First-principles data

O4PbW (space group Cc)
functional: a calculation of effective masses (r2SCAN on HSE06's structure, without spin-orbit coupling)
remark: or more
maximum directional electron effective mass: 50 m_0

NbO6RbW (space group P2)
functional: r2SCAN
theoretical density: 6.12 g/cm^3
energy relative to competing phases: 31 meV atom⁻¹
E_coh per atom: 6.16 eV/atom

CaGa2P2 (space group P63/mmc)
functional: r2SCAN+rVV10
remark: without LO-TO splitting
top zone-centre optical mode: 336 cm⁻¹

CsInPo2 (space group C2/c)
functional: r2SCAN+rVV10
theoretical density: 6.19 g/cm^3
E_coh per atom: 2.79 eV/atom